Calculated properties

Formula & Space group & Method & Basal-plane resistivity due to electron-phonon scattering at 300 K [micro-ohm cm] & e-ph resistivity at 300 K (I ∥ c) [micro-ohm cm] & λ & 300 K electron mean free path [nm] \\
\hline
Al$_{3}$Pt$_{2}$ & No. 164 & PBEsol & 5.253 & 9.347 & 0.169 & 29.61 \\